amorphous InGaZnO4, O atom (bonded to 2 In, 1 Ga and 1 Zn; 3.68 Å from the defect) at an O vacancy (charge +2; the missing O was bonded to 1 Ga and 3 Zn; nearest metals Zn at 2.1 Å, Zn at 2.1 Å, Ga at 2.1 Å, Zn at 2.3 Å and Ga at 3.1 Å)
functional: DFT (r2SCAN)
remark: such values missed their lab check; a learned potential made the glass
C_Q(¹⁷O): -3.19 MHz
EFG asymmetry parameter η: 0.32

ZrO2:Sc (Pca2₁, 6.25% cation-site substitution, 1.56% of O sites vacant for charge balance), coherent with the (001) plane of the polar phase at 0% biaxial strain, in its own most stable orientation, one SQS supercell (Zr30Sc2O63)
functional: DFT (LDA)
remark: not checked against measurements
smallest of the three pseudocubic lattice parameters: 5.015 Å
pseudocubic lattice parameter b_pc, with a_pc ≤ b_pc ≤ c_pc: 5.041 Å
length of the longest pseudocubic cell edge: 5.201 Å

2H-molybdenum diselenide, Ru_i
functional: hybrid DFT (HSE06)
nearest-neighbour Ru–Se distance, charge state +2: 2.50 Å
nearest-neighbour Ru–Se distance, charge state +1: 2.36 Å
nearest-neighbour Ru–Se distance, charge state 0: 2.33 Å
nearest-neighbour Ru–Se distance, charge state -1: 2.31 Å
nearest-neighbour Ru–Se distance, charge state -2: 2.30 Å

decomposition of surface-bound CH2C(O)CHC(CH2)O to surface-bound CH2C(O)CHC(CH)O and hydrogen adatom on Rh(111)
functional: rev-vdW-DF2
d(C–H) at the transition state for the bond being cleaved: 1.58 Å
magnitude of the TS imaginary frequency with the slab atoms held fixed: 766 1/cm
total net Bader charge of the adsorbed species in the TS geometry: -0.66 e
ZPVE correction to the forward barrier height: -0.17 eV

Mg2Cu (space group Fddd), top surface (100), transport along [010], monocrystalline, completely diffuse boundary scattering, a shortest and c longest lattice parameter
functional: r²SCAN + a Boltzmann size-effect model
remark: not checked against measurements; its bulk resistivity comes from a calculation that missed its lab check
electrical resistivity at T = 295 K for a square cross-section interconnect line with 5 nm width: 37.5 μΩ cm
electrical resistivity at T = 295 K for a square cross-section interconnect line with 10 nm width: 22.0 μΩ cm
electrical resistivity at T = 295 K for a square cross-section interconnect line with 20 nm width: 14.1 μΩ cm

lithium- and aluminum-codoped wurtzite ZnO, with 4.17% and 4.17% of cation sites occupied, respectively, zero external stress, random alloy modelled by one Zn44Li2Al2O48 SQS, no domain walls
functional: r²SCAN+rVV10
remark: not checked against measurements
stiffness coefficient C11: 205 GPa
stiffness coefficient C12: 126 GPa
stiffness coefficient C13: 111 GPa
stiffness coefficient C33: 214 GPa
stiffness coefficient C44: 37 GPa

hydrogen-covered silicon (001)-2×1 surface with its in-plane lattice parameter changed by −1.5%, reaction H* + H* → H2(g) (recombinative desorption) at neighbouring atoms of two dimers in one row (Si-H and Si-H), lateral cell area of 2.29 nm²
functional: HSE06-D3(BJ)//r²SCAN+rVV10
remark: r2SCAN+rVV10 missed its lab check on barriers
activation barrier: 2.31 eV
reverse barrier height with respect to the products in their adsorbed state: 0.04 eV
max(E_j − E_i) over all states i and later states j of the reaction path, including the desorbed state: 2.35 eV

freestanding HfO2 membrane with (101) faces and 6 cation layers, derived from the tetragonal P42/nmc polymorph, indexed on a 3.6 × 3.6 × 5.2 Å cell, bare, doped with 1 Al for Hf and 1 interstitial H per 45 Å² cell, dopants in the outermost cation layer
functional: one-shot HSE06 on r²SCAN+rVV10 orbitals and geometries
remark: not checked against measurements; includes the doped film's leaving its phase; the k-mesh can miss a band edge
ionisation potential of the dopant-side surface: 5.22 eV
ionisation potential of the surface furthest from the dopants: 7.99 eV
E_vac − E_CBM at the surface near the dopants: 1.31 eV
electron affinity χ on the far side of the film: 4.08 eV
calculated energy band gap (counting any surface states): 3.9 eV